DFT results

## Al2As2InSb (space group Imm2)
DFT-r2SCAN results
cell parameter a: 4.209 Å
cell parameter along the b axis: 4.237 Å
c lattice constant: 17.94 Å
density ρ: 4.571 g/cm³
⟨dNN⟩: 2.544 Å
Al–neighbour distance averaged over the 4 closest atoms: 2.535 Å